DFT results

r2SCAN ΔSCF on r2SCAN+rVV10 geometries run on clean (110) surface of GaAs, C atom (bonded to 3 H and N; C-N 1.47 Å; one of 2 alike) of intact adsorbed Sn(NMe2)4, surface concentration Γ = 0.74 nm⁻² (remark: its lab check passed, but had no case like this; partly dissociated, with a bond stretched by over 18%) finished: C 1s BE (vs. E_vac of the adsorbate-free surface, one-point calibration to experiment) = 290.10 eV
PBEsol (partly with r2SCAN force constants) + T-matrix and Boltzmann transport run on BN (boron nitride) (F-43m, No. 216), Mg interstitial (Mg_i), defect conc. 1E20/cm³, charge 0 (remark: the same calculation in r2SCAN missed its lab check; from a small supercell, whose images affect the defect strongly) finished: lattice thermal conductivity (T = 300 K, boundary mean free path Λ_b = 20 nm) = 47.9 W/(m K), lattice thermal conductivity (T = 300 K, boundary mean free path Λ_b = 100 nm) = 94.9 W/(m K), lattice thermal conductivity (T = 300 K, boundary mean free path Λ_b = 1000 nm) = 147 W/(m K)
HSE run on amorphous SiO2 on amorphous InGaZnO4, O atom (bonded to 1 Ga at 1.92 Å, 2 Zn at 2.09 to 2.12 Å and 1 In at 2.17 Å; 2.8 Å from the defect's centre; 4.4 Å into the amorphous InGaZnO4 from the interface) at an O vacancy (charge 0; 2.2 Å into the amorphous InGaZnO4 from the interface) in a stack (remark: one small model of the interface) finished: q_IAO(O) in the ground state = -1.02 e
RPBE on r2SCAN+rVV10 geometries run on ferroelectric o-phase (Pca21) Hf0.5Zr0.5O2 (001) layer between two grounded Ta (110) contacts, 8 cation planes thick, ordered alloy, bcc Ta strained to fit the film, abrupt single-domain model, polarization counted from cubic fluorite, polarized from bottom to top, with one O moved from the film's outermost layer into the electrode at the bottom interface, one per 79 Å², neutral cell (remark: the same calculation in r2SCAN+rVV10 missed its lab check) finished: energy to remove that O from the film and insert it into the electrode = 1.13 eV
HSE run on cubic scandia, vacant O site adjacent to Mg on the Sc site (Va_O–Mg_Sc), lowest formation energy configuration for each q (remark: not checked against measurements) finished: variation in defect formation energy with Fermi level at the top of the valence band, charge state +1, isotropic volume change of -1.5% = -8 meV, variation in defect formation energy with Fermi level at the top of the valence band, charge state +1, isotropic volume change of +1.5% = -2 meV, strain-induced change in formation energy of the defect in charge state +1 with the Fermi level at the valence band maximum, most favourable orientation, (001) biaxial strain of -2% = 9 meV, strain-induced change in formation energy of the defect in charge state +1 with the Fermi level at the valence band maximum, most favourable orientation, (001) biaxial strain of +2% = 45 meV, formation enthalpy change of the defect in charge state +1 with uniaxial loading along [110] to -1% strain, preferred orientation, Fermi energy at the valence-band edge = -21 meV, formation enthalpy change of the defect in charge state +1 with uniaxial loading along [110] to +1% strain, preferred orientation, Fermi energy at the valence-band edge = -13 meV
DD-r2SCAN + one-dimensional multiphonon theory with HSE06 coupling run on InGaZnO4 (IGZO) (P2/m, No. 10), vacant In site adjacent to Si on the Ga site (Va_In–Si_Ga), cation-ordered structure, In site coordinated by 6 O, average distance 2.19 Å, total magnetic moment 1 μB for q = -1 and 0 μB for q = -2 (remark: from an extrapolated curve; such values missed their lab check badly, and real capture can be far faster) finished: direct multiphonon hole capture cross-section at 300 K, charge state -2 = 5.4e-15 cm²
HSE06 on r2SCAN geometries run on a-In–Ga–Zn–O with cation ratio In:Ga:Zn = 1:3:2, O atom (bonded to 2 In and 2 Ga; 3.81 Å from the defect) at interstitial H (charge +1; as a hydroxyl; nearest metals Ga at 2.4 Å, Ga at 2.5 Å, Ga at 2.5 Å, Zn at 2.6 Å and In at 3.1 Å) (remark: such values missed their lab check; a learned potential made the glass) finished: C_Q(¹⁷O) = 4.48 MHz
rev-vdW-DF2 run on Co(tmeda)Cl2 adsorbed on Si-terminated CoSi2(111) precovered with 2.7 N(CH3)2 per nm², 1.49 nm² cell, tmeda: tetramethylethylenediamine (remark: a bond is so stretched that an adsorbate may be little more than its pieces; includes a transfer of charge that depends on the cell, and is probably overstated) finished: net QTAIM charge on the adsorbate = -0.78 e, Δφ on adsorption = -0.53 eV, highest harmonic wavenumber of the adsorbate = 3089 cm-1
PBEsol + non-self-consistent spin-orbit coupling on rescaled r2SCAN geometries run on IrSi (iridium monosilicide) (Pnma, No. 62), free-standing 1.07 nm diameter [001] nanowire, periodic Ir20Si20 cell of 40 atoms, current parallel to the wire, at 300 K (remark: not checked against measurements) finished: G_ball (ΔE_F = -0.2 eV) = 2.70 G₀, G_ball (ΔE_F = -0.1 eV) = 3.18 G₀, G_ball (ΔE_F = +0.1 eV) = 2.94 G₀, G_ball (ΔE_F = +0.2 eV) = 2.91 G₀
harmonic transition-state theory on optB88-vdW//rev-vdW-DF2 run on decomposition of surface-bound CH3CH2OH to surface-bound CH3CHOH and H on Ru(0001) with 5.9 coadsorbed Cl atoms per nm², simulation cell of 1.02 nm² in the surface plane (remark: the same calculation in rev-vdW-DF2 missed its lab check on clean surfaces' barriers) finished: log10(k_f/s⁻¹) at 200 °C = 2.6, log10(k_f/s⁻¹) at 300 °C = 4.2, log10(k_f/s⁻¹) at 400 °C = 5.3, common logarithm of the rate constant of the back reaction in s⁻¹ per site, at 300 °C and unit coverages = 8.0
PBEsol on rescaled r2SCAN geometries run on TiAl (titanium aluminide) (P4/mmm, No. 123), free-standing 1.16 nm thick (111) film, slab of 5 atomic layers, T = 300 K, current in the [1-10] direction, Miller indices based on the 4-atom cell (remark: not checked against measurements) finished: width-normalised ballistic conductance for a chemical potential shift of -0.2 eV = 9.35 G₀/nm, width-normalised ballistic conductance for a chemical potential shift of -0.1 eV = 9.19 G₀/nm, width-normalised ballistic conductance for a chemical potential shift of +0.1 eV = 8.64 G₀/nm, width-normalised ballistic conductance for a chemical potential shift of +0.2 eV = 8.13 G₀/nm
PBEsol on HSE06 geometries run on Si (silicon), Sb substitutional adjacent to a Pt substitutional (Sb_Si–Pt_Si), charge 0, spin 1/2, about Cs symmetry, nucleus: Si with 4 Si at 2.35 to 2.37 Å, 5.94 Å from the atom with the most spin, mean of 2 alike finished: spin density integrated over the atom's Voronoi cell = 0.020 electrons